Calculated properties

| Compound | Space group | Functional | Result |
|---|---|---|---|
| C7H4BClF3KO | P21/c | r2SCAN+rVV10 | d_NN(H–C) 1.08 Å; d_NN(C–O) 1.23 Å; nearest-neighbour C–C distance 1.38 Å; d_NN(B–F) 1.41 Å; d_NN(C–Cl) 1.73 Å; d_NN(K–F) 2.58 Å |
| Y3Ir2PtIn3 | P-62m | DFT-r2SCAN | Re ε_r at 633 nm wavelength -0.10; dielectric loss factor ε″ at 633 nm wavelength 11 |
| Ba2InTeS5 | Cmc2_1, #36 | DFT-HSE06 | computed E_g^SOC 0.00 eV |
| C2H18F6N8O2Si | P-1, #2 | r2SCAN+rVV10 | second-order elastic constant C45 0.3 GPa; second-order elastic constant C46 -0.7 GPa; second-order elastic constant C56 -1.9 GPa |
| Li6UTi2N6 | P-31m, #162 | DFT-r2SCAN | density of electronic states at ε_F 0.15 per eV per atom |
| Zr2TiInO | P4/mmm | DFT-r2SCAN | imaginary dielectric function ε_2 (interband only) at 3 eV 13; imaginary dielectric function ε_2 (interband only) at 5 eV 6.7 |
| La4Al6O15 | C2/c, #15 | r2SCAN + SOC | spin-orbit-induced spin splitting in the valence band 0.00 meV; valence-band spin-splitting constant 0.00 eV Å; SOC-induced conduction-band spin splitting 0.00 meV; spin-splitting coefficient α_CB 0.00 eV Å |
| Li2B12H12 | P2_1/c, #14 | r2SCAN shifted to the HSE06 gap | E_onset (direct absorption, α = 1/μm) 7.50 eV; computed offset of the absorption onset above the band gap 0.62 eV; E_onset (direct absorption, α = 10/μm) 7.80 eV; direct contribution to the absorption coefficient at 589 nm 0.00 per μm; ideal solar conversion efficiency of a 0.5 micron thick PV cell without phonon-assisted absorption 0.0 % |
| Ca2CrNbO6 | P2_1/c, #14 | r2SCAN+U | maximum integrated spin magnetization within an atomic sphere 2.39 Bohr magnetons; average spin splitting in the highest 1 eV of occupied states 0.012 eV; splitting between spin-up and spin-down bands averaged over the bottom 1 eV of empty states 0.020 eV |
| CsNpTe2Cl | P21/m | r2SCAN+rVV10 | VB1–VB2 splitting in the spin channel of the VBM 0.02 eV |
| MoMnCo2 | P4/mmm | DFT-r2SCAN | volume 12.8 A^3/atom |
| Ba2Au5Ga2 | P4/mmm, #123 | DFT-r2SCAN | imaginary dielectric function ε_2 (interband only) at 3 eV 11; imaginary dielectric function ε_2 (interband only) at 5 eV 5.0 |